Crystal; Symmetry; System; Functional; Calculated band gap E_g [eV]
Cu3AsTe2Se2; C2, No. 5; -; TASK; 0.00
Y2IrSi; Amm2; -1% uniaxial strain along [001]; DFT-HSE06; 0.00
cadmium silver titanium sulfide CdAg2TiS4; I-4, No. 82; fixed MgAg2TiS4 cell; OFR2; 1.12
VZr2CN2; Imm2, No. 44; -; r²SCAN+rVV10; 0.00
magnesium cadmium zinc oxide Mg5CdZn2O8; P4/mmm, No. 123; at p = 10 GPa; DFT-r2SCAN; 1.74
K4CaSnSe2Te2; Pm, No. 6; fixed K4SnPbSe2Te2 cell; DFT-HSE06; 1.83
lithium calcium arsenide LiCaAs; P63/mmc, No. 194; fixed LiSrAs cell; HSE03; 1.57
PtSe2O8; C2/m, No. 12; -; evGW0@r²SCAN; 4.88
CsClF6; R-3, No. 148; -; DFT (LDA); 3.25
Ge2C3; I-4m2, No. 119; fixed Si2C3 cell; DFT-HSE06; 1.75
SrPtTeO6; P312, No. 149; -; DFT-HSE06; 4.05
platinum mercury fluoride PtHgF6; R-3, No. 148; -; DFT-HSE06; 3.85
ZrTiMo; P3m1; -; DFT-HSE06; 0.00
CuIn3P2Te2; P-4m2, No. 115; -; DFT-PBEsol; 0.00
Ba2CN2BrI; Cm, No. 8; -; DFT-HSE06; 4.91
Sc-Rh-Ni-Li compound ScRhNiLi; F-43m, No. 216; fixed ScRhNiZn cell; vdW-DF-cx; 0.00